interface between Pb(001) and CuAl2-structured Ni2B(112) by r²SCAN+rVV10 => interfacial work of separation 2.13 J m-2, W_adh (upper limit 2 × metal surface energy) 0.93 J m-2, Young contact angle θ_Y 0 degrees, interfacial separation 1.54 angstrom
GaN(0001)/LaCo5 interface by r²SCAN with HSE06 band edges (remark: this method failed its lab check) => Schottky barrier height for electrons 0.29 eV, Schottky barrier height for holes 2.86 eV
SiSe2(100)/Bi2Te3(0001) by r²SCAN+rVV10 => interfacial work of separation 0.14 J m-2, shortest interatomic distance across the interface 3.74 angstrom, interface dipole potential step ΔV -0.06 eV
ZnSiAs2(100)/GaAs(100) interface, lattice match 2 by HSE06 (remark: not checked against measurements) => valence band offset E_v(ZnSiAs2) − E_v(GaAs) -0.13 eV, conduction band offset E_c(ZnSiAs2) − E_c(GaAs) 0.23 eV
Cl interstitial at the interface between TiN(111) and 4H-SiC(0001), 3.05 × 10¹⁴ atoms per square centimeter by HSE06 (remark: the cell has a built-in field; a lone dopant may differ; an idealized interface; the same calculation in r2SCAN failed its lab check on Si and Ge) => n-type SBH 0.65 eV, φ_B,p 2.48 eV
CuBr(110)/AlInAs2(100) [zincblende (110)] interface by r²SCAN+rVV10 with dielectric-dependent hybrid r²SCAN band edges (remark: not checked against measurements) => valence band offset E_v(CuBr) − E_v(AlInAs2) -0.78 eV, conduction band offset E_c(CuBr) − E_c(AlInAs2) 0.31 eV
InGaP2(110)/BaSi interface by r²SCAN with HSE06 band edges (remark: this method failed its lab check) => Schottky barrier height for electrons 0.47 eV, Schottky barrier height for holes 1.27 eV
Ba4Ta2O9(10-10)/Te(10-10) by r²SCAN+rVV10 => interfacial work of separation 0.31 J m-2, shortest interatomic distance across the interface 1.96 angstrom, interface dipole potential step ΔV -1.07 eV
In(101)/monolayer PdS2 junction by r²SCAN+rVV10 with HSE06 band edges (remark: this method failed a lab check: a barrier's change between two contacts, against spectra) => Schottky barrier height for electrons 0.442 eV, Schottky barrier height for holes 1.795 eV
P21/c Ba3P14(010) on Pm-3m SrTiO3(110) by r²SCAN+rVV10 => interfacial work of separation 0.80 J m-2, shortest interatomic distance across the interface 2.51 angstrom, interface dipole potential step ΔV 0.60 eV
junction between Mg0.1875Cd0.0625Zn0.75O and ZnO on GaN(0001) by HSE06 + SOC => conduction band offset E_c(ZnO) − E_c(Mg0.1875Cd0.0625Zn0.75O) -0.062 eV, theoretical energy gap of Mg0.1875Cd0.0625Zn0.75O 2.688 eV, theoretical energy gap of ZnO 2.459 eV
largely disordered CdSc/amorphous ZrO2 stack, interfacial oxygen 2 nm⁻² by r²SCAN (remark: a learned potential made the glass; this method failed its lab check) => effective work function 3.441 eV
3C-SiC(110)/TiSi2 interface by r²SCAN => interface energy 2.29 J m-2
interface between Sb(0001) and ζ-Fe2N-structured W2C(101) by r²SCAN+rVV10 => interfacial work of separation 1.58 J m-2, W_adh (upper limit 2 × metal surface energy) 0.60 J m-2, Young contact angle θ_Y 0 degrees, interfacial separation 2.23 angstrom
interface between amorphous Hf0.9P0.1O2.05 and 4H-SiC by r²SCAN (remark: a learned potential made the glass) => dielectric film density 7.890 g cm⁻³, ion-clamped dielectric constant of the insulator 3.759
Pb on GaN(10-10) by r²SCAN => interface energy 1.46 J m-2